When a surface Ir atom (bonded to 9 Ir, and to F of the adsorbate; level with the adsorbate-free surface's top heavy atom) beside reacted SF4 (split into F3S (on Ir) and F (on Ir)) on Ir(111) (clean surface) (coverage 0.98 per nm²) is calculated with r2SCAN ΔSCF on r2SCAN+rVV10 geometries (remark: its lab check passed, but had no case like this; other products may be lower), the Ir 4f7/2 binding energy (referenced to the Fermi level, calibrated to one measured line) is 60.95 eV, the ΔE_B(Ir 4f7/2) relative to the substrate line is 0.15 eV, the Ir 4f7/2 XPS shift due to initial-state effects, measured from the substrate's own peak is 0.14 eV and the final-state term of ΔE_B(Ir 4f7/2) relative to the substrate peak is 0.01 eV.